Calculated properties

compound; space group; case; theory; remark; result
NbPd7; I4/mmm; -; PBEsol; -; lowest zone-center optical phonon frequency (negative if imaginary) 112.0 cm⁻¹
La8As3PSe4; R-3m, no. 166; neutral phosphorus on the arsenic site (PAs), 32-atom cell; PBEsol; -; DOS within ~0.4 eV of EF 0.428 states/eV per atom
V2Co2RhPt; Pm, no. 6; -; MACE-MPA-0 (machine-learned potential); -; volume per atom 13 Å³/atom
Sr2Te3Se3; Cm, no. 8; -; mTASK; -; median ħω of optical transitions 4.036 eV
ZrTiVN3; P3m1, no. 156; sulfur replacing nitrogen (S_{N}) (next to 3 Ti and 3 V), 1 in 12; r2SCAN; -; "a 3.108 Å; unit-cell edge length c 7.597 Å; average distance from the impurity site to the 6 nearest atoms 2.398 Å; ΔV_atom/V_atom 5.079 %"
Cs2Ti2TeSe3; P1, no. 1; -; PBEsol; -; magnetization M 0.2 μB per atom
GaAl2P2Sb; I-4m2, no. 119; (100) face, 4.0 Å film; WC; -; theoretical smallest valence-to-conduction band gap at the same k-point 1.219 eV
inverse Heusler Fe2CoGe; -; palladium replacing cobalt (PdCo), 1 in 8; vdW-DF2; -; "DOS within ~0.4 eV of EF 0.717 states/eV per atom; spin polarization near EF -11.98 %; total spin moment ms of the cell 41.47 μB; largest atomic spin magnetic moment 2.656 μB"
NbRh; Pmma; (110) surface, 6.5 Å film; HSEsol; -; DOS within ~0.2 eV of EF 0.664 states/eV per atom
RuRhAl2; Fm-3m, no. 225; neutral rhodium vacancy defect (VRh), 32-atom cell; r2SCAN; -; "mean outward NN displacement Δr around the defect -0.007 Å; maximum displacement of a host atom from its unrelaxed position 0.013 Å"
InSnO3; P-31m, no. 162; -; HSE06; -; "density 5.467 g/cm3; avg. NN distance rNN 2.013 Å; a 5.481 Å; unit-cell edge length c 6.572 Å; average distance d_avg from Sn to the 3 nearest atoms 1.975 Å"
Hf4ZrC5; I4/m, no. 87; -; TASK; -; DOS within ~0.2 eV of EF 0.101 states/eV per atom
iridium oxide; P42/mnm, no. 136; gallium replacing iridium (GaIr), 1 in 8; r2SCAN; -; substitution energy E_sub -2.7 eV
Y3VPd12; P4/mmm, no. 123; neutral yttrium on the palladium site (Y_{Pd}) (site 2 of 5), 32-atom cell; PBEsol; -; "DOS within ~0.4 eV of EF 0.511 states/eV per atom; spin polarization near EF 22.22 %; total spin moment ms of the cell 3.063 μB; largest atomic spin magnetic moment 1.479 μB"
Ag3AsO3; R3c; -; WC; -; effective mass of electrons 1.22 mₑ
USbTe; P4/nmm; neutral U vacancy, 24-atom cell; PBEsol; -; "DOS within ~0.4 eV of EF 1.986 states/eV per atom; spin polarization near EF 82.37 %; largest atomic spin magnetic moment 2.094 μB"
Ta3C2N; Ama2; -; HSE06; doubtful: it includes the strain energy of another functional's geometry; formation energy -0.6 eV/atom
LaNi2Ga; R-3m, no. 166; -; r2SCAN; -; formation energy -0.5 eV/atom
Na2Li2PbSb2; R-3m, no. 166; (0001) face, 8.4 Å film; HISS+SOC; -; theoretical Eg 0.7 eV
Ir2Pt; I4/mmm, no. 139; palladium replacing platinum (PdPt), 1 in 9; r2SCAN; -; DOS within ~0.4 eV of EF 1.156 states/eV per atom
HoSI; Pmmn; -; MACE-MPA-0+D3(BJ) (machine-learned potential); doubtful: it relaxed to a cell whose proportions differ from the given one's by over 8%; volume per atom 34 Å³/atom
AgZn2GaO4; I-42m, no. 121; cobalt replacing silver (CoAg), 1 in 4; SCAN+rVV10; doubtful: the moment doesn't fit the electron count, so bands are partly filled on this k-mesh; "total spin moment ms of the cell 2.941 μB; largest atomic spin magnetic moment 2.641 μB"
RaHfO3; Pm-3m; Sr substituting for Ra, 1 in 8; B3PW91; -; "theoretical largest spacing between adjacent energy levels near the Fermi level 5.469 eV; theoretical highest occupied to lowest unoccupied eigenvalue gap 5.469 eV"
MgRh2Al; P4/mmm; -; WC; -; "DOS within ~0.2 eV of EF 0.288 states/eV per atom; average electron speed at the Fermi level 7.266 10⁵ m/s"